| Compound | Space group | Case | Theory | Result |
|---|---|---|---|---|
| Ba$_{2}$SrTi$_{3}$O$_{9}$ | P4/mmm | uniaxial strain ε = -3% along [100] | r²SCAN | V/N 12.3 A^3/atom |
| AgNiAl$_{2}$ | P-6m2 | - | DFT-LDA | heat of formation -0.30 eV/atom |